hydroxylated monoclinic HfO2 (-111) facet with 2.3 terminal OH and 2.3 μ-OH groups per nm², surface O atom (bonded to 3 Hf, and to Zr of the adsorbate; 1.4 Å below the adsorbate-free surface's top heavy atom) beside the adsorbed product of the step O-H* + O-Zr(C5H5)(NMe2)2* → (O)2Zr(C5H5)(NMe2)* + HNMe2 (earlier: ZrCp(NMe2)3 binds at O-H and loses NMe2 as HNMe2), coverage 0.76 per nm² by r²SCAN ΔSCF on r²SCAN+rVV10 geometries (remark: its lab check passed, but had no case like this; the product may have lower forms) -> O 1s core-level binding energy (CLBE, from the surface's pre-adsorption vacuum level, aligned to one measured peak) 534.80 eV, oxygen 1s core-electron binding energy shift (ΔCEBE) from the same level in the substrate -0.41 eV, O 1s CLS in the initial-state approximation, relative to the substrate peak -0.32 eV, final-state component of the O 1s CLS (referenced to the substrate line) -0.09 eV
α-quartz SiO2, complex of F replacing O and Zr replacing Si, charge 0, spin 1/2, about C1 symmetry, nucleus: Zr with 3 O at 1.92 to 1.95 Å and 1 F at 2.24 Å, part of the defect and with the most spin by DD-PBE0 on HSE06 geometries (remark: this charge is never the stable one) -> N↑ − N↓ in the atom's Voronoi cell 0.496 electrons